Computed values

Compound	Symmetry	System	Method	Result
Sc3CoAl	P63/mmc	on the lattice of Sc3CoIn	PBEsol+DMFT	maximum PM-phase persistent d-shell moment 0.052 Bohr magnetons; largest equal-time local magnetic moment of any d shell 1.375 Bohr magnetons; quasiparticle mass enhancement 1/Z 1.033
WRuNiSi3	R3m	-	PBEsol+DMFT	maximum PM-phase persistent d-shell moment 0.050 Bohr magnetons; largest equal-time local magnetic moment of any d shell 1.391 Bohr magnetons
1T-NbSe$_{2}$	-	-	PBEsol+DMFT	maximum PM-phase persistent d-shell moment 0.140 Bohr magnetons; largest equal-time local magnetic moment of any d shell 1.707 Bohr magnetons; quasiparticle mass enhancement 1/Z 1.117
monoclinic CuK$_{2}$Li$_{2}$PdS$_{4}$	Cm	-	PBEsol+DMFT	maximum PM-phase persistent d-shell moment 0.066 Bohr magnetons; largest equal-time local magnetic moment of any d shell 0.787 Bohr magnetons; quasiparticle mass enhancement 1/Z 1.044
cubic Mo$_{2}$O$_{4}$Zn	Fd$\bar{3}$m	+1.5% [110] uniaxial strain	PBEsol+DMFT	maximum PM-phase persistent d-shell moment 0.521 Bohr magnetons; largest equal-time local magnetic moment of any d shell 1.809 Bohr magnetons; quasiparticle mass enhancement 1/Z 1.540
tetragonal Se$_{4}$V$_{5}$	I4/m	-	PBEsol+DMFT	maximum PM-phase persistent d-shell moment 0.389 Bohr magnetons; largest equal-time local magnetic moment of any d shell 1.939 Bohr magnetons; quasiparticle mass enhancement 1/Z 1.423
SrCuBr4	I4/mcm	-	PBEsol+DMFT	maximum PM-phase persistent d-shell moment 0.048 Bohr magnetons; largest equal-time local magnetic moment of any d shell 0.336 Bohr magnetons; quasiparticle mass enhancement 1/Z 1.009
monoclinic O$_{6}$RbRh$_{3}$	C2/m	at the lattice parameters of RbCo$_{3}$O$_{6}$	PBEsol+DMFT	maximum PM-phase persistent d-shell moment 0.379 Bohr magnetons; largest equal-time local magnetic moment of any d shell 1.307 Bohr magnetons; quasiparticle mass enhancement 1/Z 1.383
tetragonal Cr$_{5}$Ir	P4/mmm	-2% biaxial strain parallel to (100)	PBEsol+DMFT	maximum PM-phase persistent d-shell moment 0.831 Bohr magnetons; largest equal-time local magnetic moment of any d shell 2.221 Bohr magnetons; quasiparticle mass enhancement 1/Z 1.559
CrCsO₆Te	P312, no. 149	at 5 GPa	PBEsol+DMFT	maximum PM-phase persistent d-shell moment 1.017 Bohr magnetons; largest equal-time local magnetic moment of any d shell 1.833 Bohr magnetons; quasiparticle mass enhancement 1/Z 3.509
tetragonal Cd$_{5}$FeY	P4/mmm	at the lattice parameters of YFeIn$_{5}$	PBEsol+DMFT	maximum PM-phase persistent d-shell moment 2.153 Bohr magnetons; largest equal-time local magnetic moment of any d shell 2.371 Bohr magnetons
ZrWCoSi2	I-4m2	+3% biaxial strain in the (001) plane, other dimensions held	PBEsol+DMFT	maximum PM-phase persistent d-shell moment 0.564 Bohr magnetons; largest equal-time local magnetic moment of any d shell 1.507 Bohr magnetons; quasiparticle mass enhancement 1/Z 1.452
orthorhombic LaO$_{3}$Ti	Pnma	+0.8% [001] uniaxial strain	PBEsol+DMFT	maximum PM-phase persistent d-shell moment 0.455 Bohr magnetons; largest equal-time local magnetic moment of any d shell 1.349 Bohr magnetons; quasiparticle mass enhancement 1/Z 1.884
MnFe3Co3	Fmm2	-1.2% uniaxial strain along [010]	PBEsol+DMFT	maximum PM-phase persistent d-shell moment 2.758 Bohr magnetons; largest equal-time local magnetic moment of any d shell 3.168 Bohr magnetons
HfMnCrO6	P312	-	PBEsol+DMFT	maximum PM-phase persistent d-shell moment 2.912 Bohr magnetons; largest equal-time local magnetic moment of any d shell 3.112 Bohr magnetons
orthorhombic Au$_{4}$Cu$_{3}$Ru	Pmmm	-	PBEsol+DMFT	maximum PM-phase persistent d-shell moment 0.393 Bohr magnetons; largest equal-time local magnetic moment of any d shell 1.583 Bohr magnetons; quasiparticle mass enhancement 1/Z 1.259